First-principles data

[r2SCAN] ordered Hf₀.₅Zr₀.₅O₂ (Pc), C_O-W_Hf pair, polar orthorhombic phase, alternating Hf/Zr (001) layers, charge state -2, O site coordinated by 2 Hf (2.13–2.25 Å) and 2 Zr (2.13–2.26 Å) (remark: such values missed their lab check, which had only other elements): initial-state Zr 3d binding-energy shift from the perfect crystal (one atom 2.6 Å from the defect's centre) = -0.52 eV, initial-state Zr 3d binding-energy shift from the perfect crystal (one atom 2.8 Å from the defect's centre) = -0.64 eV, initial-state Zr 3d binding-energy shift from the perfect crystal (one atom 3.5 Å from the defect's centre) = -0.71 eV, initial-state Zr 3d binding-energy shift from the perfect crystal (one atom 3.6 Å from the defect's centre) = -0.45 eV, initial-state Zr 3d binding-energy shift from the perfect crystal (one atom 4.2 Å from the defect's centre) = -0.52 eV